Calculated properties

PdFeCa2O6 in P21/c was studied in r2SCAN+U, where its average volume per atom equals 11.2 Å^3/atom. CuGe2As3 in Cc was studied in GGA-PBEsol, where its average volume per atom equals 21.8 Å^3/atom.